ruthenium aluminide [Pm3̄m], adsorbed Cl* on the (110) facet, bulk-terminated stepped (5 4 1̄) surface with steps along [11̄1] and 10.9 Å wide terraces, Cl adsorbed at the step at one atom per 10.3 Å of step, bonded to 1 Al and 1 Ru of the terrace plus 1 Ru of the step edge by PBEsol => height above the unrelaxed step edge 1.86 Å, offset from the unrelaxed step edge towards the lower terrace -1.63 Å, shortest Cl-Al distance 2.43 Å